Calculated properties

DFT-r2SCAN predicts that VFeRh2 (space group P4/mmm, #123) has an abs. cross section per particle volume (small sphere in water, 400–700 nm) of 7.2 μm²/μm³ and an abs. cross section per particle volume (small sphere in water, 700–1350 nm) of 2.9 μm²/μm³. DFT-r2SCAN gives Mg4Ir2B3 (space group C2/m, #12) an abs. cross section per particle volume (small sphere in water, 400–700 nm) of 17 μm²/μm³ and an abs. cross section per particle volume (small sphere in water, 700–1350 nm) of 11 μm²/μm³.